Formula	System	Theory	Remark	Result
bilayer of α-In2Se3-type Ga2Se3 (fourfold side up) on α-In2Se3-type Ga2Se3 (fourfold side down) in AbBcA AbCcA stacking	stacking sequence read from the bottom up, capital letters denote anions	rev-vdW-DF2	not checked against measurements; sensitive to the choice of valence shells	energy relative to AbBcA BcAaB stacking 91.93 meV per unit cell; vertical distance between the nearest atomic planes of adjacent layers 3.830 Å
bilayer of α-In2Se3 (fourfold side up) on α-In2Se3 (fourfold side down) midway between AbBcA BcAaB and AbBcA CaBbC stacking	stacking sequence read from the bottom up, capital letters denote anions	rev-vdW-DF2 in Quantum ESPRESSO on VASP's geometries	not checked against measurements; sensitive to the choice of valence shells	energy relative to AbBcA BcAaB stacking 28.93 meV per unit cell
bilayer of α-In2Se3-type In2S3 (fourfold side up) on α-In2Se3-type In2S3 (fourfold side down) midway between AbBcA BcAaB and AbBcA CaBbC stacking	stacking sequence read from the bottom up, capital letters denote anions	LDA	not checked against measurements	energy relative to AbBcA BcAaB stacking 26.42 meV per unit cell; vertical distance between the nearest atomic planes of adjacent layers 2.919 Å